With r²SCAN+rVV10, we obtain for In3AlBi4 in P-43m a shear modulus of 18 GPa and a Young's modulus of 48 GPa.
With r2SCAN, we obtain for Zr2Ir3In2 in R3m a density of 12.39 g/cm³, an energy above competing phases of -13 meV/atom, a cohesive energy of 6.11 eV/atom and a states at Fermi level of 0.72 per eV per atom.
With r2SCAN, we obtain for L12 VPd3 (221) a surface energy of 1.78 J/m2.
Calculations on TbAlH6 in R-3m with r2SCAN yield an electron-phonon coupling λ with 0.1 electrons per atom in r2SCAN of 1.08, a logarithmic mean energy of the phonons that couple with 0.1 electrons per atom in r2SCAN of 22.2 meV, a superconducting temperature by anisotropic theory with 0.1 electrons per atom in r2SCAN of 24.5 K and a superconducting temperature with 0.1 electrons per atom in r2SCAN of 18.8 K.
With perturbation theory (r²SCAN), we obtain for Zn2TaN3 in Cmc21 an electronic permittivity, as AMSET was given it of 6.4.
With r²SCAN+rVV10, we obtain for Y4P3S in R-3m a magnetic moment of 0.00 μB/atom.
Calculations on Fe7Ir in Im-3m with time-dependent r²SCAN yield a main peak of electron energy loss by TDDFT of 25.4 eV.
With r2SCAN, we obtain for TcIr3 in P63/mmc a density of 19.82 g/cm³, an energy above competing phases of 23 meV/atom, a cohesive energy of 7.06 eV/atom and a states at Fermi level of 0.90 per eV per atom.
Calculations on CaCuAs in P63/mmc with strained cells' stresses (r²SCAN) yield a longitudinal modulus, as AMSET was given it of 137 GPa.
With PBEsol, we obtain for NbCuSi in P4/nmm a logarithmic mean energy of the phonons that couple of 22.1 meV and a product of λ and the phonons' mean square energy of 96 meV².
With Boltzmann equation in PET-MAD, on a structure that the potential relaxed and DFT didn't, we obtain for HgGa4Sb4Te in R3m (temperature: 300) a mean lattice thermal conductivity at 300 K by the Boltzmann equation in a learned potential of 4.21 W/(m K), a lattice thermal conductivity in its best direction at 300 K by the Boltzmann equation in a learned potential of 5.14 W/(m K), a lattice thermal conductivity in its worst direction at 300 K by the Boltzmann equation in a learned potential of 2.36 W/(m K), a ratio of the best direction's lattice thermal conductivity to the worst's at 300 K by the Boltzmann equation in a learned potential of 2.18, a mean lattice thermal conductivity with one isotope of each element at 300 K by the Boltzmann equation in a learned potential of 4.27 W/(m K) and a mean width of the phonons, as a share of their frequency, at 300 K by the Boltzmann equation in a learned potential of 1.56 %.
With the Boltzmann equation for a metal (r²SCAN, scaled by Ziman's formula, with PBEsol's spin-orbit correction), we obtain for hexagonal hafnium diboride a phonon-limited resistivity at 77 K by Ziman's formula of 0.46 μΩ cm.
Calculations on sodium orthoantimonate in P2/c with r²SCAN+rVV10 yield a lattice thermal conductivity along a at 300 K by the Boltzmann equation in r2SCAN of 3.99 W/(m K), a lattice thermal conductivity along b at 300 K by the Boltzmann equation in r2SCAN of 3.05 W/(m K), a lattice thermal conductivity along c at 300 K by the Boltzmann equation in r2SCAN of 4.73 W/(m K), a free path beyond which half of the heat is carried at 300 K by the Boltzmann equation in r2SCAN of 22.9 nm, a mean lattice thermal conductivity with one isotope of each element at 300 K by the Boltzmann equation in r2SCAN of 3.92 W/(m K) and a share of the heat-carrying phonons' scattering that is by four-phonon collisions at 300 K by the Boltzmann equation in r2SCAN of 16.0 %.
With HSE06, with r²SCAN's spin-orbit correction, we obtain for InSb3S6 in R3m a computed band gap in the photodiode of 0.89 eV.
With DD-r²SCANH with spin-orbit coupling, we obtain for Rb2PtS2 in Immm an excess of the least direct gap over the band gap by DD-r2SCANH of 0.62 eV.
With r²SCAN+rVV10, we obtain for Cd2TeS in I-42d a computed band gap of 1.18 eV.